Computed values

VASP (PBEsol with hybrid band edges) gives Ge–50% Si alloy grown at 900 °C with Ga and Sn concentrations of 10^19.85 and 10^20 cm⁻³ respectively (remark: in holes, at the solubility limit) a base-10 logarithm of the doping limit per cm³ of 20.23. VASP (PBEsol with hybrid band edges) predicts that a crystal of GaAs with beryllium doping of 10^18 per cm³, thermally annealed at 350 °C following 1000 °C growth at anion share 0.5 under hydrogen at 10^−3.5 bar (remark: in holes, at the solubility limit) has a base-10 logarithm of the doping limit per cm³ of 20.23. Our DFT code (r2SCAN) gives CdTe (dopant: P, doping density: 10^19.5/cm³, growth: 800 °C at anion share 0.2) (remark: in holes, at the solubility limit) a base-10 logarithm of the doping limit per cm³ of 19.59. HSE (33% exact exchange) defect energies in mass action predicts that SnS (dopant: Na, doping density: 10^19.7/cm³, growth: 400 °C at anion share 1) (remark: in holes, at the solubility limit) has a base-10 logarithm of the doping limit per cm³ of 19.45. HSE (25% exact exchange in Si, 33% in Ge) defect energies with mass action predicts that a solid solution of 23% Ge in Si grown at 700 °C and containing 10^19 Zn dopant atoms per cm³ (remark: in holes, at the solubility limit) has a base-10 logarithm of the doping limit per cm³ of 13.95. Our DFT code (r2SCAN) gives BAs, doped with 10^18.75 cm⁻³ Be, grown at 900 °C with anion share 1 (remark: in holes, at the solubility limit) a base-10 logarithm of the doping limit per cm³ of 19.52. VASP (PBEsol with hybrid band edges) predicts that a crystal of WS2 with arsenic doping of 10^15.3 per cm³, thermally annealed at 650 °C following 675 °C growth at anion share 0.6 under hydrogen at 10^−0.5 bar (remark: hydrogen from H2 or its compound with the anion, whichever gives it the lower chemical potential; in holes, at the solubility limit) has a base-10 logarithm of the doping limit per cm³ of 15.76. VASP (PBEsol) gives a crystal of GaSb with zinc doping of 10^20.1 per cm³, thermally annealed at 400 °C following 700 °C growth at anion share 0.9 under hydrogen at 10^−1 bar (remark: in holes, at the solubility limit) a base-10 logarithm of the doping limit per cm³ of 20.79.